First-principles data

Co3FeSe4S4 (C2/m); rVV10; calculated energy gap: 0.00 eV
O3 Rb1 Ta1 (Pm-3m), lattice parameters set to KTaO3 values; HSE06 hybrid DFT; calculated energy gap: 3.55 eV
Au2 Gd1 Mg1 (Fm-3m), lattice parameters set to GdAu2Li values; HSE06 hybrid DFT; calculated energy gap: 0.00 eV
Ga1 O6 V2 (C2/m); TPSS; calculated energy gap: 0.00 eV
In1 N8 Sc6 Y1 (C2/m), +3% equibiaxial strain in (001), other strain components zero; BLYP; calculated energy gap: 0.52 eV
NaMoTl2F6 (Fm-3m); HSE06 hybrid DFT; calculated energy gap: 2.80 eV
As2 C2 F12 N2 Te4 (P21/c), pressurized to 8 GPa; rVV10; calculated energy gap: 0.96 eV
Co1 Ge2 Ir2 Pt1 Si6 (Pm), -3% equibiaxial strain in (001), other strain components zero; r²SCAN+SOC; calculated energy gap: 0.00 eV
C3H3BrN2O3 (P21/m), -1% biaxial strain in the (001) plane; HSE06+D3; calculated energy gap: 4.27 eV
Pt1 S4 Ti1 (P-3m1); r²SCAN+rVV10; calculated energy gap: 0.31 eV
Hg2Be3Se3Te2 (Cm), -2% uniaxial strain along [010]; evGW0@r²SCAN; calculated energy gap: 1.32 eV
Co1 Fe1 Zr2 (P4/mmm); GGA-PBEsol; calculated energy gap: 0.00 eV
Au1 Cu4 Ir1 (Pmmm); HSE06 hybrid DFT; calculated energy gap: 0.00 eV
MgV2O5 (Cmcm), at 12 GPa; TASK; calculated energy gap: 0.99 eV
CoPt2Ni5 (Cmmm); GGA-PBEsol; calculated energy gap: 0.00 eV
H1 I3 (P21/m); ωB97X; calculated energy gap: 5.91 eV
Eu1 Ga1 Ni2 (P63/mmc); HISS; calculated energy gap: 0.00 eV
α-Y2Si2O7 (P-1), -0.5% uniaxial strain along [001]; optB88-vdW; calculated energy gap: 4.85 eV
Ge4 Pt1 V2 (R-3m); GGA-PBEsol (remark: doubtful: it relaxed to a cell whose proportions differ from the given one's by over 8%); calculated energy gap: 0.00 eV
ScSe3 (Cmcm), -2.4% uniaxial strain along [010]; SOGGA; calculated energy gap: 0.00 eV
Ge6 Hf1 Ni6 (P6/mmm), under biaxial strain of -1.5% in the (0001) plane; PBEsol+DMFT; calculated energy gap: 0.00 eV
Mg2 Ni1 Pt9 (P4/mmm); HISS; calculated energy gap: 0.00 eV
CO2-III, uniaxial ε_[100] = +2.4%, ε⊥ = 0; DD-r²SCANH; calculated energy gap: 11.93 eV
Ni2 Rh1 Ru7 (P3m1); TM; calculated energy gap: 0.00 eV